Simulation summary

Task: estimate the LDA result for B2 IrY in No. 221 (remark: without LO-TO splitting).
Answer: maximum zone-center phonon frequency (no LO-TO splitting) 150 1/cm